Computed values

| formula | symmetry | case | theory | result |
|---|---|---|---|---|
| Mg(OH)Br | #164 | (01$\bar{1}$1) slab | r²SCAN+rVV10 | surface energy 0.2 J/m² |
| ThTc$_2$H$_6$ | #62 | - | HSE06 | volume 9 Å³ per atom |